At the r2SCAN level, a complex of substitutional O on the C site and substitutional P on the Si site in 4H-silicon carbide (most favourable atomic arrangement for each defect charge) (remark: the pair may not be bound; one charge would lose its carrier to a band; not checked against measurements) shows a transition level above valence band (+3/+2) of -0.14 eV, a pressure coefficient of the transition level's height above the valence band (+3/+2) of 5 meV/GPa and a pressure coefficient of the transition level's depth below the conduction band (+3/+2) of -3 meV/GPa.
According to r2SCAN with HSE06 band edges, a Zn interstitial in ordered Ge0.25Si0.75 (space group P-4m2) (ordered phase of the alloy, optimal growth conditions for incorporation, Zn chemical potential 0 eV relative to its elemental reference) (remark: a lower state may be missing; not checked against measurements) has a formation energy with Fermi level at valence band top (charge +2) of 1.75 eV, a formation energy with Fermi level at valence band top (charge +1) of 1.91 eV, a formation energy with Fermi level at valence band top (charge 0) of 2.38 eV and a formation energy with Fermi level in mid gap of 2.38 eV.
According to RPBE, an isolated Cu adatom at a close-packed step of the Cu(100) surface (remark: the same calculation in r2SCAN+rVV10 missed its lab check on metal adatoms) has an adsorption energy at the step's foot, from the free atom (negative if bound) of -2.821 eV.
At the HSE06 level, the Σ5 (210)[001] symmetric tilt grain boundary in diamond-cubic Ge (remark: from thin grains and few k-points, so it can be tenths of an eV off) shows a theoretical band gap of 0.81 eV, a highest occupied level relative to the bulk valence band maximum of -0.10 eV and a lowest empty level relative to the bulk conduction band minimum of 0.00 eV.
According to r2SCAN-D4//ωB97X-D3(BJ), the reactant complex of the gas-phase abstraction Ru(CH2CHCHCH2)(PhEt) + H → Ru(cyclo[C(CHCH3)CHCHCHCHCH])(CH2CHCHCH2) + H2 (doublet; PhEt: ethylbenzene) (remark: not checked against measurements) has an enthalpy at 298 K relative to the separated reactants of -95.0 kJ/mol.
At the PBEsol on r2SCAN geometries level, a knocked-on silicon atom in silicon (Si) (space group Fd-3m) (PKA coordinated by 4 Si, 144-atom supercell, 0 K, recoil direction [0.83 -0.98 -1], 5° from the direction to a bonded neighbor, impact parameter 0.2 Å with the Si atom 2.4 Å ahead, single trajectory, PKA energy 14.3 eV) (remark: not checked against measurements) shows a potential energy over the perfect crystal's (at the trajectory's highest frame) of 9.66 eV.
According to non-spin-polarized r2SCAN+rVV10//rev-vdW-DF2 in VASP, the decomposition of surface-bound NH3 to surface-bound NH2 and hydrogen adatom on Ir(211) (remark: the same calculation in rev-vdW-DF2 missed its lab check; these minima needn't be the lowest) has a forward barrier from the local minimum just before the transition state of 0.897 eV and a reverse barrier from the local minimum just after the transition state of 1.569 eV.
At the r2SCAN-D4/SMD//B3LYP-D4 level, the aqueous cleavage of the Si-Si bond of SiH-Si at a corner of a ten-atom cage cut from silicon and capped with H, as on a (111) face (a cluster model of silicon) by HF (3 further explicit waters, etchant at 1 mol/L, associative path) (remark: this method missed its lab check) shows a Gibbs energy of the reactant complex relative to the separated reactants (25 °C) of 28.0 kJ/mol, a Gibbs energy of the first transition state relative to the separated reactants (Si-F forms and 2 H transfers, 25 °C) of 83.1 kJ/mol, a Gibbs energy of the second transition state relative to the separated reactants (Si-Si breaks and H transfer, 25 °C) of 129.3 kJ/mol and a Gibbs energy of the product complex relative to the separated reactants (25 °C) of 1.0 kJ/mol.
At the r2SCAN + T-matrix and Boltzmann transport level, substitutional W on the Al site in wurtzite aluminum nitride (charge state +3, free-carrier scattering neglected, defect concentration 1 × 10²⁰ cm⁻³, directionally averaged) (remark: this method missed its lab check on dopants that give free carriers; the defect's scattering is probably a little low) shows a lattice thermal conductivity at 200 K of 112 W/(m K), a lattice thermal conductivity at 400 K of 74.7 W/(m K) and a lattice thermal conductivity at 600 K of 58.2 W/(m K).
At the PBE0-D3(BJ)//ωB97X-D3(BJ) level, gaseous Mo(CNMe) (name: (methyl isocyanide)molybdenum) (remark: a ground state's spin is unsure) shows an electronic energy of the septet relative to the quintet of 0.32 eV.
According to ωB97X-D3(BJ), gaseous TeBr (name: tellurium monobromide) has a Hirshfeld charge on the Te atom of 0.09 e, a Hirshfeld charge on the Br atom of -0.09 e, a Hirshfeld spin population on the Te atom of 0.89 and a Hirshfeld spin population on the Br atom of 0.11.
At the r2SCAN+rVV10 level, a 5-layer stack of BN in Ab Ca Ac Cb Bc stacking (site order: bottom to top, uppercase = anion) shows a lattice constant (fixed at the lone layer's) of 2.498 Å.